We ran rev-vdW-DF2//r2SCAN+rVV10 on the reaction [C4H9S]* + HfCp(NMe2)3 → NMe2* + [C4H9S]Hf(C5H5)(NMe2)2* (HfCp(NMe2)3 = (cyclopentadienyl)tris(dimethylamido)hafnium) at a full inhibitor layer of diethyl sulfide (bound by Et2S → C4H9S* + ½ H2; 2.7 per nm²) on clean (111) surface of copper (surface cell area 1.48 nm²) (remark: not checked against measurements) and found that its reaction energy (from the separated reactants to the adsorbed products) is 1.12 eV.

We ran HSE06-D3(BJ)//r2SCAN+rVV10 on the reaction Si-H* + Mo(PhEt)2 → Si-Mo(PhEt)(PhEt·H)* (Mo(PhEt)2 = bis(ethylbenzene)molybdenum) on dimerized Si(100)-(2×1) surface saturated with one H atom per dimer atom (surface cell area 1.18 nm²) (remark: not checked against measurements; a structure isn't fully relaxed) and found that its reaction energy (from the separated reactants to the adsorbed products) is -0.17 eV.

We ran r2SCAN+rVV10 on the reaction MoCl5 → MoCl4* + Cl* at a full inhibitor layer of 1-octanethiol (bound by OctSH → C8H17S* + ½ H2; 5.9 per nm²), less one molecule per cell, on clean (110) surface of molybdenum (surface cell area 1.54 nm²) (remark: not checked against measurements; the inhibitors move aside, over an unknown barrier; the reference layer relaxed to a lower form) and found that its reaction energy (from the separated reactants to the adsorbed products) is -3.18 eV.

When cyclo[CCCH2CH2CHCCH2CH]* → CCH2CH2CHCCH2CHC* on Ir(211) is calculated with rev-vdW-DF2 (remark: not checked against measurements), the reaction energy (each species adsorbed separately) is -0.14 eV.

We ran optB88-vdW//rev-vdW-DF2 on the reaction Mo(N(CH3)2)4* → Mo(N(CH3)2)3* + N(CH3)2* on Si-terminated tetragonal MoSi2(112) (remark: this method puts whole depositions too far uphill) and found that its reaction energy (each species adsorbed separately) is -3.67 eV.

We ran rev-vdW-DF2 on the elementary step WO2Cl2* + Zn* → WO2Cl* + ZnCl* on W(110) (remark: this method puts whole depositions too far uphill; a pose with a barely broken bond is lower) and found that its reaction energy (each species adsorbed separately) is -0.15 eV.

When the reaction Al-O + HF → Al-F + H-O of one molecule with one Al-O bond in a-Al2SiO5 (at one Al–O–Al bridge of 126° chosen for a low-energy transition state and product, scissile bond 1.7 Å, 4 O around the attacked Al, 2 Al around the leaving O) is calculated with PBE0-D3(BJ) on r2SCAN+rVV10 geometries (remark: the same calculation in r2SCAN+rVV10 missed its lab check on reaction energies; a learned potential made the glass; other bonds change too; the search is unsure in glasses with a metal; the molecule falls apart with no barrier; the attacked bond doesn't fully break), the reaction energy (from the free gas and the empty glass, negative if favourable) is -1.96 eV.

We ran rev-vdW-DF2 on r2SCAN+rVV10 geometries on the reaction Al-N + HF → Al-F + H-N of one molecule with one Al-N bond in a-AlN (minimum encountered when sampling such bonds) (remark: the same calculation in r2SCAN+rVV10 missed its lab check on reaction energies; a learned potential made the glass; the search is unsure in glasses with a metal; the attacked bond doesn't fully break) and found that its reaction energy (from the free gas and the empty glass, negative if favourable) is -2.23 eV.

When Al(CH3)3Cl(ads) → Al(CH3)2Cl(ads) + CH3(ads) on Al3Ta(110) with Al termination is calculated with optB88-vdW//rev-vdW-DF2 (remark: this method puts whole depositions too far uphill), the reaction energy (each species adsorbed separately) is -0.52 eV.

We ran rev-vdW-DF2 on CH2CCH(ads) → CH2(ads) + CHC(ads) on NiSi2(111) with Si termination (remark: not checked against measurements) and found that its reaction energy (each species adsorbed separately) is 1.14 eV.

When the elementary step NH2N* + * → NH2* + N* on Ru(10-11) is calculated with r2SCAN+rVV10//rev-vdW-DF2 (remark: not checked against measurements), the reaction energy (each species adsorbed separately) is -1.92 eV.

We ran rev-vdW-DF2 on Ta(CH3O)2(NH3)* dissociation into Ta(CH3O)2* + NH3* on the nitrogen-terminated (10-11) surface of ε-TaN (remark: this method puts whole depositions too far uphill) and found that its reaction energy (each species adsorbed separately) is -0.63 eV.

We ran RPBE//rev-vdW-DF2 on the dissociation of SiI3* into SiI2* and I* on the Si-terminated TiSi(210) surface (lattice parameters b < c < a) (remark: not checked against measurements; an adsorbate has partly split; a bond is so stretched that an adsorbate may be little more than its pieces) and found that its reaction energy (each species adsorbed separately) is -0.22 eV.

We ran rev-vdW-DF2 on RhCl(CO)2_ads + SiH3_ads → Rh(CO)2_ads + SiH3Cl_ads over MnP-type RhSi(011) with Si termination (cell axes b < a < c) (remark: this method puts whole depositions too far uphill) and found that its reaction energy (each species adsorbed separately) is 0.50 eV.

When Ir(CH2CHCH2)2* + H* → Ir(CH2CHCH2)* + CH3CHCH2* on the Si-terminated IrSi(011) surface (b < a < c) is calculated with r2SCAN+rVV10//rev-vdW-DF2 (remark: this method puts whole depositions too far uphill), the reaction energy (each species adsorbed separately) is -0.32 eV.

When the reaction Si-C + NH3 → Si-NH2 + H-C of one molecule with one Si-C bond in non-crystalline SiCN hydrogenated to 39 at.% H (cell formula Si36N22C28H54) (one site picked for a low-lying TS, d(Si–C) = 1.96 Å, attacked Si bound to 1 N + 3 C, leaving C to 1 H + 3 Si, ∠Si–C–X = 102°, 111°, 121°) is calculated with r2SCAN on r2SCAN+rVV10 geometries (remark: the same calculation in r2SCAN+rVV10 missed its lab check on reaction energies; the glass is a bond-switching model), the reaction energy (from the free gas and the empty glass, negative if favourable) is -0.63 eV.